Calculated properties

binary-encounter-Bethe (BEB) theory on G0W0 levels//ωB97X-D3(BJ) predicts that gaseous ZrOF2 (name: difluorooxozirconium) (remark: not checked against measurements) has an electron-impact ionization rate coefficient (Maxwellian electrons, kT = 2 eV) of 9.2e-17 m³/s, an electron-impact ionization rate coefficient (Maxwellian electrons, kT = 3 eV) of 9.8e-16 m³/s, an electron-impact ionization rate coefficient (Maxwellian electrons, kT = 5 eV) of 7.7e-15 m³/s and an electron-impact ionization rate coefficient (Maxwellian electrons, kT = 10 eV) of 4.6e-14 m³/s.

r2SCAN ΔSCF predicts that the Hf(Zr)–V(O) complex in monoclinic zirconium oxide (P21/c) (charge +2, on the O site with 3 Zr at 2.05 to 2.16 Å, atom: O with 3 Zr at 2.10 to 2.42 Å and 1 Hf at 2.13 Å, 2.1 Å from the defect) (remark: such values missed their lab check) has a core-level O 1s binding-energy shift (relative to the same site in the perfect crystal) of 0.81 eV, a core-level O 1s binding-energy shift (relative to the mean over O's sites in the perfect crystal) of 1.04 eV, an initial-state part of the O 1s shift (relative to the same site in the perfect crystal) of 0.82 eV and a final-state (screening) part of the O 1s shift (relative to the same site in the perfect crystal) of -0.01 eV.